Calculated properties

| formula | symmetry | functional | B$_{0}$ [GPa] |
|---|---|---|---|
| CuGa | P-6m2 | PBEsol | 116 |
| AcI$_{3}$ (actinium iodide) | P6$_{3}$/m | r²SCAN | 22 |